Within HSE06 on r²SCAN geometries, a Zn atom (bonded to 4 O; to 5 O without the defect; 2.19 Å from the defect) at an O vacancy holding one H (charge -1; as H on metal; the missing O was bonded to 2 In and 2 Zn; nearest metals Zn at 1.6 Å, Zn at 2.2 Å, In at 2.3 Å, In at 2.6 Å and Zn at 3.1 Å) in amorphous InGaZnO4 (remark: such values missed their lab check; a learned potential made the glass; it may ionize in a larger cell; metals trap two of the electrons, and in HSE06 such forms are almost never as stable as charge +1; includes a lasting rearrangement of the glass) is found to have a ⁶⁷Zn C_Q of 19.1 MHz.